{"formula": "WTa₂", "sg": "P1̄, triclinic", "xc": "EAM (force field)", "remark": "without LO-TO splitting", "maximum zone-center phonon frequency (no LO-TO splitting) [cm⁻¹]": 191}
{"formula": "Cs₃Rb₅S₄", "sg": "Pm, monoclinic", "xc": "DFT (PBEsol)", "remark": "without LO-TO splitting", "maximum zone-center phonon frequency (no LO-TO splitting) [cm⁻¹]": 185}
{"formula": "WMoSiGe₃", "sg": "Cm, monoclinic", "case": "+0.5% [100] uniaxial strain", "xc": "HSE06 hybrid DFT", "volume per atom [Å3/atom]": 14.5}
{"formula": "Mg₄TaNbN₆", "sg": "Cm, monoclinic", "case": "(100) in-plane biaxial strain of +2.4%", "xc": "r²SCANh", "calculated minimum direct energy gap [eV]": 4.030}